First-principles data

With rMS-RPBEl, we obtain for the intermetallic Ta5Pt (0 1 0) surface (Cmmm) (13.5 Å thick) (remark: doubtful: it includes the strain energy of another functional's geometry) a surface energy γ of 2.94 J/m².